Computed values

cubic TiC(100)/tetragonal InGaAs$_2$(100) [zincblende (110)] stack, fit 3; r²SCAN+rVV10 (remark: this method failed a lab check: work of separation); separation work: 0.835 J m⁻²
Pm-3m TiTc(100) on Pm-3m SrZrO3(100); r²SCAN+rVV10; shortest distance across the interface: 2.09 Å; dipole-induced potential shift at the interface: 1.22 eV
tetragonal Nb$_3$Si$_2$(110) deposited on orthorhombic BaZnF$_4$(010); r²SCAN+rVV10 with HSE06 band edges (remark: this method failed a lab check: a barrier's change between two metals on one substrate); barrier height Φ$_{Bn}$: 1.08 eV; barrier height Φ$_{Bp}$: 6.09 eV
Im-3m Mo(110) on Pm-3m KHgF3(110); r²SCAN+rVV10 (remark: this method failed a lab check: work of separation); separation work: 2.72 J m⁻²
cubic Ag(100) deposited on orthorhombic Sc$_2$Se$_3$(111); r²SCAN+rVV10 with HSE06 band edges (remark: this method failed a lab check: a barrier's change between two metals on one substrate); barrier height Φ$_{Bn}$: 0.166 eV; barrier height Φ$_{Bp}$: 1.08 eV
film of Pd$_2$Si on GaAs(110); r²SCAN; energy per unit interface area: 1.03 J m⁻²
hexagonal Sm(0001)/orthorhombic YBO$_3$(100) stack; r²SCAN+rVV10 (remark: this method failed a lab check: work of separation); separation work: 1.63 J m⁻²
trigonal HfS$_2$(0001)/cubic GeTe(111) stack; r²SCAN+rVV10; separation work: 0.261 J m⁻²; shortest distance across the interface: 2.94 Å; dipole-induced potential shift at the interface: 0.523 eV